[GFN1-xTB (tight binding)] AlB3N4 (space group Imm2), at 0.5 GPa (remark: doubtful): hole conductivity effective mass (directional harmonic mean) = 1.341 mₑ
[PBE+D3] wurtzite LiCl (remark: doubtful: it includes the strain energy of another functional's geometry): energy relative to the rock-salt phase = 0.99 meV/atom